Calculations on SiMe3Cl adsorbed on α-cristobalite SiO2(101) with 4.9 OCH3 per nm² (associative (non-dissociative) adsorption at 0.61 nm⁻²) with r2SCAN+rVV10 (remark: distant slab atoms move, so it may depend on the cell's size) yield a closest nonbonded contact between adsorbate H and surface O of 2.49 Å and a largest-magnitude change in Si-Cl bond length on adsorption (signed) of 0.013 Å.
Calculations on the reaction MoCl5 → MoCl4* + Cl* (dissociative adsorption) on adsorbate-free monoclinic HfO2(-111) (1.31 nm² slab cell) with ωB97M-V//r2SCAN+rVV10 (remark: not checked against measurements; the product has a lower form) yield a reaction energy relative to the separated reactants of -4.11 eV.